Computed values

diamond-cubic Ge in Fd-3m, Au on Ge's site, at the measured lattice, charge -1, atom: Ge with 3 Ge at 2.42 to 2.45 Å and 1 Au at 2.43 Å, 2.4 Å from the defect / HSE06 ΔSCF on r2SCAN geometries (remark: such values missed their lab check; the ground state's spin is unsure; one k-point can split like atoms by about 0.3 eV) / change in germanium 2p binding energy from its perfect-crystal value: -0.77 eV
reaction ScI* → Sc* + I* on Sc/Si-terminated ScSi(010) (axes c < a < b) / harmonic transition-state theory on optB88-vdW//rev-vdW-DF2 (remark: the same calculation in rev-vdW-DF2 missed its lab check on barriers) / log10 k_f(200 °C) in s⁻¹: 6.1 / log10 k_f(300 °C) in s⁻¹: 7.2 / log10 k_f(400 °C) in s⁻¹: 7.9 / log10 of the site-normalized backward rate constant in s⁻¹ at unit coverages, 300 °C: 10.2